Calculated properties

compound; symmetry; case; functional; remark; result
4H-silicon carbide; P63mc; silicon-vacancy pair (Si_C–V_C), minimum-energy configuration at every charge state; HSE06; "a charge isn't stable at this strain; not checked against measurements"; change in formation energy at +2% biaxial strain in the (001) plane (charge +1, Fermi level at the valence band top) -522 meV
Al3Ru2; I4/mmm; -; optB86b-vdW on r2SCAN geometries; -; energy of formation -0.67 eV per atom
pristine (110) face of NiAl; -; ordered monolayer of the carboxylic acid C12H22O2 (R-COOH → RCOO* + ½ H2, R = undec-10-enyl), surface density 3.46 molecules per nm², 2 in each cell; optB88-vdW on rev-vdW-DF2 geometries; not checked against measurements; reaction energy per molecule (from the uncoated surface and the gas, negative if favourable) -2.76 eV
bare W(110); -; "surface W atom (bonded to 10 W, and to F of the adsorbate; 0.1 Å above the adsorbate-free surface's top heavy atom; one of 3 alike) beside intact adsorbed WF6, coverage 0.88 per nm²"; RPBE ΔSCF on r2SCAN+rVV10 geometries; "its lab check passed, but had no case like this; at best metastable, as a reacted form is lower"; "core-level W 4f7/2 binding energy (from the Fermi level, calibrated to one measured line) 31.50 eV; core-level W 4f7/2 binding-energy shift (relative to the substrate's own line) 0.11 eV"